At the HSE06 level, Cl on C's site next to interstitial H in 4H-SiC (P63mc) (on the hexagonal site of C, net spin 1 μB at charge +1 and 0 μB at charge 0, in a metastable form at charge +1) (remark: such values missed their lab check) shows a full width at half maximum of the emission band at 0 K for hole capture at charge 0 of 0.46 eV.

At the r2SCAN on HSE06 geometries level, the F_{O}–F_{O} pair in HfZrO4 (Pc, no. 7) (polar orthorhombic phase, Hf and Zr in alternate (001) planes, charge +1, spin 1/2, on the O site with 1 Hf and 2 Zr at a mean 2.11 Å and the O site with 2 Hf and 1 Zr at a mean 2.11 Å, about C1 symmetry, nucleus: O with 2 Zr at 2.13 to 2.14 Å and 2 Hf at 2.13 to 2.28 Å, 2.13 Å from the atom with the most spin) (remark: this charge is never the stable one) shows a CQ(¹⁷O) of 1.01 MHz and a net unpaired spin inside the atomic Voronoi polyhedron of 0.064 electrons.

According to rev-vdW-DF2, the reaction Mo((CH3)3CN)2(N(CH3)2)* → Mo((CH3)3CN)2* + N(CH3)2* on Mo/Si-terminated tetragonal MoSi2(110) (remark: this method missed its lab check) has an activation energy from the adsorbed reactant of 0.42 eV.

According to r2SCAN on HSE06 geometries, the Si_{As}–Zn_{Ga} pair in zinc-blende GaAs (F-43m, no. 216) (charge -1, spin 1/2, about C3v symmetry, nucleus: Ga with 1 Si at 2.38 Å and 3 As at 2.46 to 2.49 Å, 2.38 Å from the atom with the most spin, mean of 3 alike) (remark: the isotropic part lacks core polarization; in a test radical the isotropic part was over 25% off the all-electron value) has a gallium-69 contact hyperfine constant of -6.65 MHz and an axial hyperfine coupling constant b of ⁶⁹Ga (with A∥ = a + 2b) of 3.33 MHz.